Computed values

Cu5Ni5Y2 [Pmmm, No. 47] | r²SCAN | Re(ε) at 633 nm: -10 | imaginary permittivity ε″ at 633 nm: 19